monoclinic CuZnP$_4$O$_{12}$ in C2/c, #15 was studied in r²SCAN+U, where its average volume per atom equals 12 Å³/atom.